DFT results

* Co3Ni (space group R-3m), (11-20) surface, 7.3 Å film: MEAM (force field) surface energy 2.04 J/m²
* Ba$_2$PtPdGa$_6$ (space group R$\bar{3}$m, no. 166), (11$\bar{2}$0)-oriented surface, film 9.8 angstroms in thickness: HSE06 (remark: doubtful: it includes the strain energy of another functional's geometry) surface energy 0.83 J/m²
* TiMo$_2$Si$_2$C$_5$ (space group R3m, no. 160), vanadium atom occupying a Ti lattice site, site fraction 1/4: PBEsol substitution energy 0.30 eV
* Sc$_2$Sn$_3$Bi (space group I4$_1$/amd, no. 141), Sb atom occupying a Sn lattice site (next to 2 Bi, 6 Sc and 4 Sn), site fraction 1/12: PET-OMat-S (machine-learned potential) substitution energy -0.08 eV
* MgLa$_2$Al (space group P4/mmm, no. 123), neutral antisite La on the Al sublattice, 32-atom host supercell, chemical potentials taken from the elemental phases: PBEsol formation energy 0.98 eV
* WCrB (space group Pnma, no. 62): LDA (remark: doubtful: it includes the strain energy of another functional's geometry) formation energy -0.38 eV per atom
* Pd$_2$SnSe$_3$ (space group P$\bar{3}$m1, no. 164): PET-OMat-S (machine-learned potential) bulk modulus 53 GPa
* Nb3ReSe8, W at the Nb position (site 3 of 3) in a sheet, site fraction 1/9: HSE06 (remark: doubtful: the cell isn't fully relaxed) density of states within about 0.4 eV of the Fermi level 0.125 states/eV per atom, spin polarisation near the Fermi level -7.69 %, net spin moment of the cell 2.999 μB, largest spin moment on one atom 0.445 μB
* ilmenite LiNbO$_3$, Sn atom occupying a Li lattice site, site fraction 1/8: HSE06 substitution energy 4.64 eV
* Cu$_2$GeS$_3$ (space group Imm2, no. 44), In atom occupying a Ge lattice site, site fraction 1/5: optPBE-vdW (remark: doubtful: it includes the strain energy of another functional's geometry) substitution energy -0.63 eV
* Sc$_2$FeAg (space group P4/mmm, no. 123), (110)-oriented surface, film 8.8 angstroms in thickness: r2SCAN (remark: doubtful) surface energy 1.66 J/m²
* Ru$_5$Pt$_2$ (space group Immm, no. 71), (010)-oriented surface, film 5.7 angstroms in thickness: r2SCAN density of states within about 0.2 eV of the Fermi level 1.224 states/eV per atom